Computed values

When Mg₂Si₂Bi₃Sb (C2, #5) is calculated with PBEsol, the calculated density is 5.535 g/cm³, the average distance from each atom to its closest neighbor is 2.676 Å, the cell length a is 13.61 Å, the b lattice parameter is 6.577 Å, the length of lattice vector c is 6.489 Å and the β (conventional cell) is 118.1 deg.
We ran r2SCAN on ordered SrS₀.₅Te₀.₅ (R3m, #160) (in the unit cell of Ba₂STe) and found that its average distance from each atom to its closest neighbor is 3.309 Å and its average distance from the Sr site to its 6 nearest neighbors is 3.375 Å.
We ran SCAN+rVV10 on ordered Ga₀.₆Al₀.₄As₀.₄Sb₀.₆ (R3m, #160) and found that its hole effective mass (harmonic mean over directions) is 0.104 m₀.
We ran PBEsol on ordered Ba₀.₅Sr₀.₅NiSi (P4mm, #99) (in the unit cell of BaCaNi₂Si₂) and found that its density of states N(E) averaged over approximately E_F ± 0.2 eV is 0.730 states/eV per atom, its Drude plasma energy ħω_p averaged over directions is 3.928 eV, its ω_p (basal plane) is 4.448 eV, its ħω_p,c is 2.592 eV, its orientationally averaged ρλ figure of merit is 14.86 10⁻¹⁶ Ω m² and its resistivity–mean free path product in the basal plane is 12.11 10⁻¹⁶ Ω m².
We ran LDA on PbGe2Te3 (Cm) (+2% biaxial strain in the (001) plane, other dimensions held) and found that its calculated minimum direct band gap is 0.585 eV.
We ran PBEsol on SrCaPCl (P3m1, #156) and found that its lowest Γ-point phonon frequency excluding acoustic modes (imaginary reported as negative) is 103.7 1/cm, its direction-averaged optical dielectric constant is 4.767, its lattice thermal conductivity (κ_xx + κ_yy + κ_zz)/3 at 300 K is 4.793 W/m·K, its in-plane (⊥ c) lattice thermal conductivity at 300 K is 5.789 W/m·K, its κ_L,c(300 K) is 2.801 W/m·K and its mean κ_lat of the monoisotopic crystal at T = 300 K is 4.836 W/m·K.
When Au₃Cu (I4/mmm, #139) (+2.4% equibiaxial strain in (100)) is calculated with HSE06 (remark: without LO-TO splitting), the maximum zone-center phonon frequency (no LO-TO splitting) is 147 1/cm.
We ran r²SCAN+D3(BJ) on CdGa2Te4 (R-3m) (on the lattice of MgGa2Te4) and found that its density of states N(E) averaged over approximately E_F ± 0.2 eV is 0.098 states/eV per atom.